crystal	symmetry	case	method	remark	result
amorphous Y2O3	-	one H2 molecule, at one cell's bottleneck, in a ring of 4 Y and 4 O atoms, centred 1.95 Å from the nearest atom of the undisturbed glass, closest contact H to O 1.77 Å, at the transition state	r2SCAN+rVV10	a learned potential made the glass; for the intact gas, which may also react with the glass	highest harmonic vibrational wavenumber of the guest in the rigid glass 3990 cm^-1; 2nd highest guest harmonic frequency in the frozen-host approximation 1120 cm^-1; 3rd highest harmonic vibrational wavenumber of the guest in the rigid glass 810 cm^-1; harmonic wavenumber ν̃ of the 4th highest guest mode in a rigid glass matrix 520 cm^-1; harmonic wavenumber ν̃ of the 5th highest guest mode in a rigid glass matrix 500 cm^-1
cubic indium monophosphide (InP)	F-43m	H_i at the core of the undissociated screw dislocation, Burgers vector 1/2⟨110⟩, line along ⟨110⟩, core structure: glide set, reconstructed with a double period, one defect per 16.7 Å of line	HSE06 on r2SCAN geometries	the same calculation in r2SCAN missed its lab check in Si	defect–dislocation interaction energy at defect charge q = +1, with attraction counted as positive 1.03 eV; defect–dislocation interaction energy at defect charge q = -1, with attraction counted as positive 1.62 eV
SiMe3(NHSiMe3) adsorbed on Ge(100)-(2×1), with one OH and one H on each dimer, and every OH on the same side of the row	-	coverage 0.78 per nm², intact	r2SCAN+rVV10	-	surface deformation energy 0.07 eV; adsorbate strain energy (distortion/interaction analysis) 0.06 eV; interaction energy of the deformed adsorbate and surface -1.04 eV; E_c^nl contribution to E_ads -0.47 eV
regular Si–O bond near the SiO2/Si0.5Ge0.5(001) interface, with the Si0.5Ge0.5 strained to Si	-	0.8 Å into the amorphous SiO2 from interface 1, total charge 0, reaction: Si-O + HF → Si-F + H-O	HSE06 hybrid DFT	one path at one site in one model; an end point may not be fully relaxed; not checked against measurements	initial-state energy on the reaction path, measured from the bare neutral site and isolated HF 0.01 eV; relative energy of the transition state (zero: separated neutral site and HF gas molecule) 1.69 eV; E_FS − E(site⁰) − E(HF, gas) 1.31 eV
initially bare Si(111), with adatoms and rest atoms (2×2), after adsorbing 2.0 HCl per nm²	-	removal of one surface atom as SiCl(g), 1.53 nm² cell	r2SCAN+rVV10	not checked against measurements; a rebuilt layer, which a real surface needn't reach; an upper bound	energy required for removal at the least strongly held site found, any ligands being taken from the surface 4.66 eV
wurtzite AlN with Si on 6.25% of the cation sites and compensating vacancies on 2.08% of the cation sites	-	(0001) film at +2% biaxial strain, one quasi-random Al44Si3N48 cell, lowest unconstrained path found for polarization reversal in 48 formula units	r2SCAN meta-GGA	not checked against measurements	ΔE_sw (switching barrier) 63.1 meV per formula unit
clean Co(0001) surface	-	surface Co atom (bonded to 9 Co, and to 2 C of the adsorbate; 0.3 Å above the adsorbate-free surface's top heavy atom) beside the adsorbed product of the step W(CO)5* → W(CO)4* + CO* (earlier: W(CO)6 dissociates at its bond to CO), coverage 1.19 per nm²	PBEsol ΔSCF on r2SCAN+rVV10 geometries	its lab check passed, but had no case like this; the product may have lower forms; about the mean of a spin-split line	Co 2p3/2 binding energy shift relative to the substrate peak 0.33 eV
non-crystalline InGaZnO4 with 6.9 surface OH per nm²	-	reaction O-H* + O-GaMe2* → (O)2GaMe* + CH4 (later ligand exchange; following O-H* + GaMe3 → O-GaMe2* + CH4; the grafted Ga is bonded to two O of the surface), 1.16 nm² cell	RPBE//r2SCAN+rVV10	r2SCAN+rVV10 missed its lab check on barriers; one patch of a glass that a learned potential made; other bonds change too; the ligand first passes to the surface, so it's no direct exchange	activation energy (largest minimum-to-saddle rise) 1.87 eV; E_a,rev (largest minimum-to-saddle rise) 1.43 eV
AlN(0001) with its top Al layer fully capped by OH and H2O in a 3:1 ratio	-	surface O atom (bonded to 2 H and Al; donating an H bond to Cl, donating an H bond to O; level with the adsorbate-free surface's top heavy atom) beside intact adsorbed BCl3, coverage 1.00 per nm²	HSE06 ΔSCF on r2SCAN+rVV10 geometries	its lab check passed, but had no case like this; the slab has an unscreened polarization field; the surface is metastable, as it has a lower form; the slab's own field lowers the top's lines by roughly 0.55 eV against the substrate's; a bond of the surface opens	O 1s BE (vs. E_vac of the adsorbate-free surface, one-point calibration to experiment) 538.14 eV
isolated Zr adatom on the fully condensed, siloxane-capped α-quartz SiO2(0001) surface	-	-	DFT (PBEsol)	the same calculation in r2SCAN+rVV10 missed its lab check on barriers	ΔE_hop, easy direction 0.185 eV; second-lowest directional hopping barrier for surface diffusion 0.208 eV
Ga vacancy near the pseudomorphic Al0.5Ga0.5N/GaN(0001) interface	-	4.2 Å into the GaN from interface 2, the N face, (000-1), of GaN against Al0.5Ga0.5N, at a site bonded to 4 N, Fermi level at the VBM of GaN, against α-Ga	HISS	one site in one model; a broken-symmetry spin state; a hybrid's energy for a metal is a doubtful reference; not checked against measurements	E^f (q = +1) 6.71 eV
clean GaN(10-10) surface	-	reaction C3H8(g) → CH(CH3)2* + H* (dissociative adsorption; CH(CH3)2 goes to the Ga atom and H to the N atom) at two top atoms that face each other across a trough (bare Ga and bare N), 1.32 nm² cell	rev-vdW-DF2//r2SCAN+rVV10	not checked against measurements	adsorption energy before reaction (negative if bound) -0.39 eV; product energy referenced to the separated reactants -0.95 eV
CO on the clean diamond(100)-(2×1) surface with symmetric dimers	-	coverage 0.99 per nm², intact	rev-vdW-DF2//r2SCAN+rVV10	the same calculation in r2SCAN+rVV10 missed its lab check	E_ads (negative for stable adsorption) -1.35 eV
gas-phase formation of VOCl2I and AlClI2 from VOCl3 and AlI3 via ligand exchange	-	-	PW6B95-D3(BJ)//ωB97X-D3(BJ)	not checked against measurements	enthalpy of reaction at 298 K -9.8 kJ mol⁻¹
Ge vacancy near the SiO2/Si0.75Ge0.25(001) interface (Si0.75Ge0.25 strained to Si)	-	2.1 Å into the Si0.75Ge0.25 from interface 1, at a site bonded to 1 Ge + 3 Si	TASK	one site in one model; the defect moves or rebonds away from this site; includes a wider rearrangement of the stack; its rebonding leaves an atom further out short of a bond; the same calculation in HSE06 missed its lab check	effective Hubbard correlation energy U of the defect at charge 0 0.57 eV; effective Hubbard correlation energy U of the defect at charge -1 0.54 eV
O vacancy near the o-Hf0.5Zr0.5O2(100)/a-Al2O3 interface	-	0.7 Å into the amorphous Al2O3 from interface 1, at a site bonded to 2 Al + 1 Hf	r2SCAN meta-GGA	one site in one model; a lower structure may be missing; the same calculation in HSE06 missed its lab check	trap energy above the o-Hf0.5Zr0.5O2 valence band maximum, +2/+1 transition 3.60 eV